Na2Ga2As3 (space group P21/c) / r2SCAN / gallium 4s occupation number per atom 1.1 / DOS-weighted average of E − E_VBM over occupied Ga 4s states -6.36 eV / gallium 4p occupation number per atom 1.9 / arsenic 4s occupation number per atom 1.6 / DOS-weighted average of E − E_VBM over occupied As 4s states -9.99 eV / arsenic 4p occupation number per atom 3.9
Ti3VSn2N2 (space group P3m1) / r2SCAN / tin 5p occupation number per atom 2.9 / occupied Sn 5p band centre relative to EF -3.77 eV / nitrogen 2p occupation number per atom 4.1 / occupied N 2p band centre relative to EF -5.79 eV